Simulation summary

formula  symmetry  system  method  result  experiment
Sc5PSe4  I4/m  -  r2SCAN  density of electronic states g(E) within roughly 0.2 eV on either side of the Fermi level 0.468 states/eV per atom  -
In2Cu4Au3  C2/m  in the Au3Ag4In2 lattice  vdW-DF3-opt2  density of electronic states g(E) within roughly 0.2 eV on either side of the Fermi level 0.336 states/eV per atom  -
Mg2Hg2STe3  Pmmm  -  optB88-vdW  density of electronic states g(E) within roughly 0.2 eV on either side of the Fermi level 0.268 states/eV per atom  -
Cu3AgRu2  Amm2  uniaxial strain ∥ [001]: +1.5%  rMS-RPBEl  density of electronic states g(E) within roughly 0.2 eV on either side of the Fermi level 1.123 states/eV per atom  -
Cd3SnSe4  I4/mmm  -2% biaxial strain parallel to (001)  r2SCAN  density of electronic states g(E) within roughly 0.2 eV on either side of the Fermi level 0.141 states/eV per atom; E(ε) − E(0) 8.632 meV atom⁻¹; average in-plane stress (tensile positive) -2.805 GPa  -
Bi4Au2Ba  Cmmm  -  rMS-RPBEl  density of electronic states g(E) within roughly 0.2 eV on either side of the Fermi level 0.483 states/eV per atom  -
Ca2HfBiO6  R3  +1% uniaxial strain along [1-100]  r2SCAN  density of electronic states g(E) within roughly 0.2 eV on either side of the Fermi level 0.365 states/eV per atom; E(ε) − E(0) 0.707 meV atom⁻¹; stress along the uniaxial loading direction (positive for tension) 1.724 GPa  -
La4Mg3Ge  P4/mmm  +1% biaxial strain parallel to (110)  MS-B86bl  density of electronic states g(E) within roughly 0.2 eV on either side of the Fermi level 0.962 states/eV per atom  -
CrVB2  Amm2  -  TM  density of electronic states g(E) within roughly 0.2 eV on either side of the Fermi level 0.547 states/eV per atom; average electron speed at the Fermi level 3.489 10⁵ m/s  -
Co3Ti3GeSi2  P-6  uniaxial strain ∥ [0001]: -1.5%  r2SCAN  density of electronic states g(E) within roughly 0.2 eV on either side of the Fermi level 0.740 states/eV per atom; E(ε) − E(0) 2.161 meV atom⁻¹; stress along the uniaxial loading direction (positive for tension) -3.180 GPa  -
SnFe  P6/mmm  in the FeGe lattice  PBEsol  density of electronic states g(E) within roughly 0.2 eV on either side of the Fermi level 0.929 states/eV per atom; degree of spin polarisation around E_F -69.49 %; highest spin magnetic moment among all atomic sites 1.185 μB; E_MCA/V (easy axis positive) 0.802 MJ/m³; element-resolved orbital moment for the most magnetic element 0.050 μB  unstrained SnFe (hexagonal, P6/mmm): ordered moment = 1.5 μB (for Fe, neutron diffraction)
Sc2MgGe2  P4/mbm  +2.25% shear, axes [001] and [110]  OFR2  density of electronic states g(E) within roughly 0.2 eV on either side of the Fermi level 0.303 states/eV per atom  -